orthorhombic MgY3Pd2CuAl2 in Amm2, no. 38, (010) surface plane, 6.2 Å thin film
functional: GGA-PBEsol
density of states within about 0.2 eV of the Fermi level: 0.742 states/eV per atom

orthorhombic MnNi5 in Cmmm, no. 65, (100) surface plane, 7.0 Å thin film
functional: HSE
density of states within about 0.2 eV of the Fermi level: 0.200 states/eV per atom
largest spin moment on one atom: 4.283 μB

rhombohedral RuNi2Cu2 in R-3m, no. 166, (10-11) surface plane, 4.4 Å thin film
functional: r2SCAN+SOC
density of states within about 0.2 eV of the Fermi level: 1.257 states/eV per atom

orthorhombic YbPdZn in Pnma, no. 62, (001) surface plane, 15.6 Å thin film
functional: r²SCAN
remark: doubtful: the average over energy may be far from the value at the Fermi level itself, and can even change the other way
density of states within about 0.2 eV of the Fermi level: 2.359 states/eV per atom

tetragonal Ti2Nb in I4/mmm, no. 139
functional: GGA-PBEsol
density of states within about 0.2 eV of the Fermi level: 1.616 states/eV per atom
mean Fermi velocity: 2.839 10⁵ m/s

orthorhombic Rh3Co7 in Amm2, no. 38
functional: GAM
density of states within about 0.2 eV of the Fermi level: 0.871 states/eV per atom
spin polarisation near the Fermi level: -66.75 %
largest spin moment on one atom: 1.950 μB

orthorhombic ZrCuGa in Pnma, no. 62, (100) surface plane, 12.9 Å thin film
functional: r²SCAN
density of states within about 0.2 eV of the Fermi level: 0.757 states/eV per atom

Nb3Pd, (010) slab, roughly 9 Å in thickness, a {110} face of the cubic parent, outermost niobium substituted with zirconium
functional: WC
density of states within about 0.2 eV of the Fermi level: 1.265 states/eV per atom

orthorhombic Ca6Pt5Au in Immm, no. 71, (001) surface plane, 22.0 Å thin film
functional: GGA-PBEsol
density of states within about 0.2 eV of the Fermi level: 0.213 states/eV per atom

orthorhombic BaSrAu4 in Immm, no. 71, (100) surface plane, 7.1 Å thin film
functional: r²SCAN
density of states within about 0.2 eV of the Fermi level: 0.279 states/eV per atom

Fe5Rh in C2/m, (100) surface, 17.2 Å film
functional: r2SCAN+rVV10
density of states within about 0.2 eV of the Fermi level: 0.508 states/eV per atom
spin polarisation near the Fermi level: -52.26 %
largest spin moment on one atom: 3.280 μB

rhombohedral Sc2C in R-3m, no. 166
functional: r²SCAN
density of states within about 0.2 eV of the Fermi level: 0.636 states/eV per atom
mean Fermi velocity: 1.870 10⁵ m/s

rhombohedral Ti2Pd2Sn in R-3m, no. 166, (10-11) surface plane, 3.7 Å thin film
functional: MS0
density of states within about 0.2 eV of the Fermi level: 0.818 states/eV per atom
spin polarisation near the Fermi level: 39.32 %
largest spin moment on one atom: 0.804 μB

tetragonal LaIrRhSb2 in P4/nmm, no. 129, (100) surface plane, 9.1 Å thin film
functional: r²SCAN
density of states within about 0.2 eV of the Fermi level: 0.568 states/eV per atom

tetragonal Ta7Mo in I4/mmm, no. 139, (100) surface plane, 11.5 Å thin film
functional: r²SCAN
density of states within about 0.2 eV of the Fermi level: 1.180 states/eV per atom

orthorhombic V5Au in Cmmm, no. 65, (100) surface plane, 8.7 Å thin film
functional: HSE
density of states within about 0.2 eV of the Fermi level: 0.758 states/eV per atom